First-principles data

With r2SCAN with spin–orbit coupling, we obtain for C4H16Cl2N2O10 (space group P21/c) a spin-orbit-induced spin splitting in the valence band of 0.00 meV, a spin-splitting parameter α of the valence band of 0.00 eV Å, a conduction-band spin splitting of 0.00 meV and a k-linear conduction-band spin-splitting coefficient of 0.00 eV Å. Calculations on triclinic C₁₆H₁₂BrNO₂ (space group P1̄, #2) with r2SCAN with spin–orbit coupling yield a spin-orbit-induced spin splitting in the valence band of 0.00 meV, a spin-splitting parameter α of the valence band of 0.00 eV Å, a conduction-band spin splitting of 0.00 meV and a k-linear conduction-band spin-splitting coefficient of 0.00 eV Å. Calculations on RbH2PO4 (space group I-42d) with r2SCAN with spin–orbit coupling yield a spin-orbit-induced spin splitting in the valence band of 12 meV and a conduction-band spin splitting of 0.00 meV. Calculations on orthorhombic BaReH₉ (space group Cmcm, #63) with r2SCAN with spin–orbit coupling yield a spin-orbit-induced spin splitting in the valence band of 0.00 meV, a spin-splitting parameter α of the valence band of 0.00 eV Å, a conduction-band spin splitting of 0.00 meV and a k-linear conduction-band spin-splitting coefficient of 0.00 eV Å. Calculations on ScNbSi2O8 (space group I-4m2) with r2SCAN with spin–orbit coupling yield a spin-orbit-induced spin splitting in the valence band of 0.00 meV, a conduction-band spin splitting of 5 meV and a k-linear conduction-band spin-splitting coefficient of 0.05 eV Å. With r2SCAN with spin–orbit coupling, we obtain for orthorhombic Ca₂InCl₅ (space group Cmcm, #63) a spin-orbit-induced spin splitting in the valence band of 0.00 meV, a spin-splitting parameter α of the valence band of 0.00 eV Å, a conduction-band spin splitting of 0.00 meV and a k-linear conduction-band spin-splitting coefficient of 0.00 eV Å. With r2SCAN with spin–orbit coupling, we obtain for triclinic C₁₃H₉N₅O₂ (space group P1̄, #2) a spin-orbit-induced spin splitting in the valence band of 0.00 meV, a spin-splitting parameter α of the valence band of 0.00 eV Å, a conduction-band spin splitting of 0.00 meV and a k-linear conduction-band spin-splitting coefficient of 0.00 eV Å. Calculations on rhombohedral CaZn₃(CO₃)₄ (space group R32, #155) with r2SCAN with spin–orbit coupling yield a spin-orbit-induced spin splitting in the valence band of 0.00 meV and a conduction-band spin splitting of 0.00 meV. Calculations on monoclinic NaInSn₂Br₈ (space group P2/m, #10) with r2SCAN with spin–orbit coupling yield a spin-orbit-induced spin splitting in the valence band of 0.00 meV, a spin-splitting parameter α of the valence band of 0.00 eV Å, a conduction-band spin splitting of 0.00 meV and a k-linear conduction-band spin-splitting coefficient of 0.00 eV Å. With r2SCAN with spin–orbit coupling, we obtain for Li3ZrCl7 (space group Cm) a spin-orbit-induced spin splitting in the valence band of 5 meV and a conduction-band spin splitting of 0.00 meV. Calculations on Rb8HBr3Cl4 (space group R-3m) with r2SCAN with spin–orbit coupling yield a spin-orbit-induced spin splitting in the valence band of 0.00 meV, a spin-splitting parameter α of the valence band of 0.00 eV Å, a conduction-band spin splitting of 0.00 meV and a k-linear conduction-band spin-splitting coefficient of 0.00 eV Å. With r2SCAN with spin–orbit coupling, we obtain for monoclinic K₂TlGaI₄ (space group P2/m, #10) a spin-orbit-induced spin splitting in the valence band of 0.00 meV, a spin-splitting parameter α of the valence band of 0.00 eV Å, a conduction-band spin splitting of 0.00 meV and a k-linear conduction-band spin-splitting coefficient of 0.00 eV Å. Calculations on Cd₃Al₂Si₃O₁₂ garnet with r2SCAN with spin–orbit coupling yield a spin-orbit-induced spin splitting in the valence band of 0.00 meV, a spin-splitting parameter α of the valence band of 0.00 eV Å, a conduction-band spin splitting of 0.00 meV and a k-linear conduction-band spin-splitting coefficient of 0.00 eV Å. Calculations on Na2GaAlO4 (space group I-4) with r2SCAN with spin–orbit coupling yield a spin-orbit-induced spin splitting in the valence band of 0.00 meV and a conduction-band spin splitting of 0.00 meV. Calculations on triclinic SrCaZr₈(PO₄)₁₂ (space group P1̄, #2) with r2SCAN with spin–orbit coupling yield a spin-orbit-induced spin splitting in the valence band of 0.00 meV, a spin-splitting parameter α of the valence band of 0.00 eV Å, a conduction-band spin splitting of 0.00 meV and a k-linear conduction-band spin-splitting coefficient of 0.00 eV Å. With r2SCAN with spin–orbit coupling, we obtain for tetragonal TlInF₃ (space group I4/mmm, #139) a spin-orbit-induced spin splitting in the valence band of 0.00 meV, a spin-splitting parameter α of the valence band of 0.00 eV Å, a conduction-band spin splitting of 0.00 meV and a k-linear conduction-band spin-splitting coefficient of 0.00 eV Å.